Simulation summary

r²SCAN+D4 run on Se2F in P1, triclinic (remark: doubtful: it includes the strain energy of another functional's geometry) finished: ΔEf = -0.67 eV atom⁻¹
v2-sregTM run on Sc2In3 (110) surface in P4/m, tetragonal, 10.0 Å thick film finished: work function φ = 3.54 eV
r²SCAN+rVV10 run on CsLiMnTe2 in I-4m2, tetragonal (remark: not the ground state) finished: largest local magnetic moment (spin contribution) = 4.539 Bohr magnetons
HSE run on ZrNbMo2Cr4C4 in I4mm, tetragonal finished: atomic volume = 11.3 Å³ per atom
GGA-PBEsol run on PtCuAl, (110) film, about 8 Å thick, with Ag for the outermost Cu finished: work function φ = 4.34 eV
r²SCAN run on Sc3Rh2Al (110) surface in P4/mmm, tetragonal, 9.1 Å thick film finished: E_surf = 1.58 J/m^2
GGA-PBEsol run on Zn8S5Te3 in P3m1, Cd substituting for Zn (site 6 of 8), 1 in 32 finished: calculated E_LUMO − E_HOMO = 0.164 eV
GGA-PBEsol run on CaPtSiGe2 in I4mm, tetragonal finished: electronic density of states near the Fermi level (within about 0.4 eV) = 0.309 states/eV per atom